{"compound": "a-Ta2O5 (4.7 OH nm⁻²) bearing O-Ru(dmpd)* from O-H* + Ru(dmpd)2 → O-Ru(dmpd)* + Hdmpd", "system": "H2 adsorbed, supercell area of 1.27 nm²", "method": "transition-state theory on HSE06-D3(BJ)//r2SCAN+rVV10", "remark": "not checked against measurements; one patch of a glass that a learned potential made; the precursor's own reaction is doubtful; the reference surface relaxed to a lower form; the slab has a lower form", "Arrhenius activation energy of molecular desorption at 250 °C [eV]": 0.33, "log10 of the rate constant for non-dissociative desorption in s⁻¹ at 150 °C": 11.7, "log10 of the rate constant for non-dissociative desorption in s⁻¹ at 250 °C": 12.5, "log10 of the rate constant for non-dissociative desorption in s⁻¹ at 350 °C": 13.0}